crystal  case  functional  remark  forward intrinsic coercive field (maximum-slope estimate from the switching path) [MV/cm]  intrinsic coercive field for backward switching, from the steepest slope of the energy path [MV/cm]
Pca2₁ HfO$_2$ with 3.12% Ca on cation sites, compensated by vacancies on 1.56% of O sites  (111)-oriented film at +2% epitaxial strain, biaxial, one Hf$_{31}$CaO$_{63}$ special quasirandom structure, uniform switching through the Pbcm phase, oxygen ions passing through the cation planes  LDA  the same calculation in r2SCAN+rVV10 missed its lab check; real films switch at far lower fields  21.3  19.2
Pca2_1 ZrO$_2$:(Y,Ge) with 6.25% Y and 3.12% Ge on the cation sublattice and 1.56% charge-compensating V_O on the O sublattice  fully relaxed at zero stress, one Zr$_{29}$Y$_2$GeO$_{63}$ special quasirandom structure, uniform switching path that exchanges the polar and spacer layers  r2SCAN+rVV10  this method missed its lab check; real films switch at far lower fields  9.1  6.0
Sn-alloyed polar Pca2₁ ZrO$_2$ with Sn on 3.12% of cation sites  stress-free, one Zr$_{31}$SnO$_{64}$ SQS, homogeneous ferroelectric reversal along the tetragonal-mediated path  GGA-PBEsol  the same calculation in r2SCAN+rVV10 missed its lab check; real films switch at far lower fields  10.4  10.5
Pca2₁ Hf$_{0.5}$Zr$_{0.5}$O$_2$ with 3.12% Ca on cation sites, compensated by vacancies on 1.56% of O sites  biaxially strained (-3%) (001) film, single Zr$_{16}$Hf$_{15}$CaO$_{63}$ SQS, coherent polarization reversal by exchange of the polar and nonpolar spacer layers  LDA  the same calculation in r2SCAN+rVV10 missed its lab check; real films switch at far lower fields  11.1  8.7